Within revPBE, barite-type lead sulphate is found to have a volume of 15 A^3/atom.